## an SnS-type monolayer of PbSnSe2 (Sn and Se above, Pb and Se below), relaxed from a polar start
r2SCAN+rVV10 results
remark: not checked against measurements
shortest Pb–Se interatomic distance for Pb with 5 neighbours: 2.77 Å
largest Pb-Se separation within the 5-atom coordination shell of Pb: 3.18 Å
shortest Sn–Se interatomic distance for Sn with 5 neighbours: 2.71 Å
largest Sn-Se separation within the 5-atom coordination shell of Sn: 3.30 Å